Simulation summary

We ran DFT (PBE) on a Se_As center (next to 1 Al, 1 Ga and 2 In) in InGa2AlAs4 (Pm) (25% Se substitution) and found that its theoretical energy gap between occupied and unoccupied states is 0.000 eV.
We ran r2SCAN meta-GGA on a neutral Ge_i center in Si5CGe4 (Cm) (30-atom host supercell) (remark: doubtful) and found that its theoretical energy gap between occupied and unoccupied states is 0.115 eV.
When a neutral La interstitial in LaAsTe (Pnma) (24-atom cell) is calculated with DFT (PBEsol), the theoretical energy gap between occupied and unoccupied states is 0.000 eV.
When Ca4In4SbAs3 (R3m) is calculated with HSE06 hybrid DFT, the theoretical energy gap between occupied and unoccupied states is 0.155 eV.
When a Si_Ga center (site 1 of 2) in GaAl2Sb3 (P3m1) (substituted fraction x = 1/6) is calculated with DFT-LDA, the theoretical energy gap between occupied and unoccupied states is 0.000 eV.
We ran DFT (PBE) on In2NAs (Pmn21) ((001) biaxial strain ε_∥ = +2.4%, ordered-cell indexing) and found that its theoretical energy gap between occupied and unoccupied states is 0.000 eV.
We ran r²SCANh on a neutral H_i center in CaPbMo2O8 (I-4) (24-atom host supercell) and found that its theoretical energy gap between occupied and unoccupied states is 1.792 eV, its total spin magnetic moment of the cell is 1 μ_B and its maximum spin magnetic moment on a single atom is 0.427 μ_B.
We ran DFT (PBEsol) on N substituting for O (next to 1 W) in WMoO6 (P4mm) (4.17% N) (remark: doubtful: the moment doesn't fit the electron count, so bands are partly filled on this k-mesh) and found that its theoretical energy gap between occupied and unoccupied states is 0.000 eV.
When Sn substituting for Pb (next to 2 S and 4 Se) in Pb2SSe (P4mm) (1 in 16) is calculated with optB86b-vdW, the theoretical energy gap between occupied and unoccupied states is 0.000 eV.
When a neutral H_i center in Ge (germanium) (P-3m1) (36-atom simulation cell, -2% equibiaxial strain parallel to (0001)) is calculated with DFT-LDA, the theoretical energy gap between occupied and unoccupied states is 0.000 eV.
We ran AM05 on a S_As center (3-fold site) in a sheet of As2Te3 (arsenic(III) telluride) (8.33% S substitution) and found that its theoretical energy gap between occupied and unoccupied states is 0.000 eV.
We ran DFT-LDA on Ge substituting for Ga (site 1 of 2) in Ga2InP3 (P3m1) (1 in 8) and found that its theoretical energy gap between occupied and unoccupied states is 0.000 eV.
When a Ga_Si center in willemite-II silicon nitride (substituted fraction x = 1/12) is calculated with PBE0, the theoretical energy gap between occupied and unoccupied states is 0.000 eV.
We ran vdW-DF-cx on a neutral Se-on-Hg antisite (next to 1 S and 3 Se) in Cd4Hg2SSe5 (P3m1) (36-atom cell) and found that its theoretical energy gap between occupied and unoccupied states is 0.194 eV.
When a neutral V_Ga center in InGaSe2 (P-3m1) (32-atom host supercell) is calculated with rev-vdW-DF2, the theoretical energy gap between occupied and unoccupied states is 0.000 eV.
We ran WC on Pb3S2Se (P-3m1) and found that its theoretical energy gap between occupied and unoccupied states is 0.186 eV.
When a neutral In vacancy in In2PN (P-4m2) (32-atom cell) is calculated with HSEsol (remark: doubtful: the moment doesn't fit the electron count, so bands are partly filled on this k-mesh), the theoretical energy gap between occupied and unoccupied states is 0.000 eV, the total spin magnetic moment of the cell is 1.25 μ_B and the maximum spin magnetic moment on a single atom is 0.355 μ_B.
When a S_As center in In2PAs (P-4m2) (substituted fraction x = 1/8) is calculated with DFT (PBE), the theoretical energy gap between occupied and unoccupied states is 0.000 eV.
We ran DFT-LDA on a neutral Nb_Li center (site 2 of 2) in Li2TaNbS6 (R3) (30-atom host supercell) and found that its theoretical energy gap between occupied and unoccupied states is 0.000 eV.
We ran DFT (PBEsol) on a neutral V_Si center (site 3 of 5) in Ge7Si5 (R3) (24-atom host supercell) and found that its theoretical energy gap between occupied and unoccupied states is 0.000 eV.
When a Bi_Se center (site 1 of 3) in Cd4SSe3 (Cm) (substituted fraction x = 1/12) is calculated with DFT (PBEsol) (remark: doubtful: the moment doesn't fit the electron count, so bands are partly filled on this k-mesh), the theoretical energy gap between occupied and unoccupied states is 0.000 eV.
When a neutral V_P center (next to 3 B and 1 Ga) in GaBP2 (P3m1) (36-atom host supercell) is calculated with RPBE (remark: doubtful), the theoretical energy gap between occupied and unoccupied states is 0.000 eV.
When a Sn_As center (site 2 of 5) in Al6As5Sb (P3m1) (substituted fraction x = 1/20) is calculated with HSE06 hybrid DFT, the theoretical energy gap between occupied and unoccupied states is 0.000 eV.
We ran PBE0@PBE on N substituting for O (next to 4 Be) in Be3ZnO4 (Amm2) (1 in 16) and found that its theoretical energy gap between occupied and unoccupied states is 3.414 eV, its total spin magnetic moment of the cell is 1 μ_B and its maximum spin magnetic moment on a single atom is 0.258 μ_B.
We ran r2SCAN meta-GGA on Bi substituting for Se (site 3 of 5) in a sheet of Sn3SSe5 (1 in 15) and found that its theoretical energy gap between occupied and unoccupied states is 0.000 eV.
When C substituting for As in wurtzite GaAs (P63mc) (5.56% C) is calculated with rev-vdW-DF2, the theoretical energy gap between occupied and unoccupied states is 0.000 eV.
When As substituting for S (next to 3 Ti) in SnTiS4 (P-3m1) (25% As) is calculated with DFT (PBEsol), the theoretical energy gap between occupied and unoccupied states is 0.000 eV.
We ran revPBE on a Ge_In center in wurtzite indium(III) nitride (P63mc) (substituted fraction x = 1/18) and found that its theoretical energy gap between occupied and unoccupied states is 0.000 eV.
We ran DFT (PBEsol) on a neutral V_Ga center (site 1 of 2) in Ga4AlSb5 (Cm) (30-atom host supercell) (remark: doubtful: it relaxed to a cell whose proportions differ from the given one's by over 8%) and found that its theoretical energy gap between occupied and unoccupied states is 0.000 eV.
We ran HSE06 hybrid DFT on a neutral V_S center (site 1 of 3) in ZrSSe (P3m1) (36-atom host supercell) (remark: doubtful: the moment doesn't fit the electron count, so bands are partly filled on this k-mesh) and found that its theoretical energy gap between occupied and unoccupied states is 0.000 eV, its total spin magnetic moment of the cell is 1.489 μ_B and its maximum spin magnetic moment on a single atom is 0.143 μ_B.
When As substituting for Si (site 1 of 5) in Ge3Si5 (R3m) (1 in 20) is calculated with rSCAN, the theoretical energy gap between occupied and unoccupied states is 0.000 eV.
When a Mn_Li center in rock-salt lithium hydride (substituted fraction x = 1/27) is calculated with PBEsol0, the theoretical energy gap between occupied and unoccupied states is 2.982 eV.